DFT results

crystal, space group, functional, result
Pb4SnS5, I4/mmm, r²SCAN+rVV10, volume 25.8 Å³/atom
V4GaSnN2, P-6m2, r2SCAN, "electrons per atom (filled shells, V 3d) 3.8; band centre from the Fermi level (filled shells, V 3d) -2.45 eV; electrons per atom (filled shells, Ga 4s) 1.2; band centre from the Fermi level (filled shells, Ga 4s) -6.47 eV; electrons per atom (filled shells, Ga 4p) 2.3; band centre from the Fermi level (filled shells, Ga 4p) -3.09 eV"